With r2SCAN, we obtain for RbNaTiO3 (space group C2/c) a bulk modulus of 68 GPa. Calculations on Eu2O2Cl (space group P-3m1) with r2SCAN yield a V/N of 19.1 Å^3/atom. With r2SCAN, we obtain for LaPdZnGe2 (space group I-4m2) an average atomic basin volume of lanthanum from Bader analysis of 22.0 Å3, an average atomic basin volume of palladium from Bader analysis of 20.2 Å3, an average atomic basin volume of zinc from Bader analysis of 14.5 Å3 and an average atomic basin volume of germanium from Bader analysis of 20.0 Å3. With r2SCAN, we obtain for Pb2MnPaS5 (space group Cmc2_1) a magnetic moment at the Pa site of 0.86 Bohr magnetons.